Simulation summary

ZrPbO4 in I41md, (110) surface, 9.8 Å film | DFT (LDA) | conduction band minimum below the vacuum level: 6.60 eV
ZrZn$_2$F$_8$(001) surface in C2/m, 12.8 Å film | WC | conduction band minimum below the vacuum level: 3.29 eV
Pb$_2$CaBr$_6$ in C2/m, sheet, 2 layers | hybrid DFT (HSE06) | conduction band minimum below the vacuum level: 3.41 eV
Mg2BrI3 in Pm, sheet, 1 layer | TASK | conduction band minimum below the vacuum level: 0.99 eV
Cs$_2$SeCl$_6$(110) surface in Fm-3m, 3.6 Å film | MS0 | conduction band minimum below the vacuum level: 3.32 eV
GaHgSbTe(11-20) surface in R3m, 4.4 Å film | MS0 | conduction band minimum below the vacuum level: 3.91 eV
Ga2SeS in R3m, sheet, 2 layers | rev-vdW-DF2 (remark: doubtful) | conduction band minimum below the vacuum level: 4.05 eV
Cd$_2$Cs$_2$OSe$_2$(010) surface in C2/m, 4.3 Å film | r2SCAN+D4 | conduction band minimum below the vacuum level: 1.15 eV
HfTeHI in R3m, sheet, 1 layer | SCAN (remark: doubtful) | conduction band minimum below the vacuum level: 2.45 eV
ScKSe$_2$(11-20) surface in R-3m, 9.9 Å film | r2SCAN+rVV10 | conduction band minimum below the vacuum level: 2.96 eV
HfSSe in C2/m, sheet, 5 layers | HISS | conduction band minimum below the vacuum level: 5.02 eV
GaInAsSb(11-20) surface in P3m1, 6.5 Å film | optB88-vdW | conduction band minimum below the vacuum level: 4.38 eV
Ga2BN2P in Imm2, (100) surface, 9.6 Å film | r2SCAN+rVV10 | conduction band minimum below the vacuum level: 3.63 eV
NbSe$_2$I$_2$ in C2/m, sheet, 1 layer | r2SCAN+D3(BJ) | conduction band minimum below the vacuum level: 4.09 eV
NaO(11-20) surface in P6$_3$/mmc, 9.2 Å film | hybrid DFT (HSE06) | conduction band minimum below the vacuum level: 1.04 eV
ZnYPS, As$_{S}$ in a sheet, 1 in 8 | DFT (r2SCAN) (remark: doubtful) | conduction band minimum below the vacuum level: 5.91 eV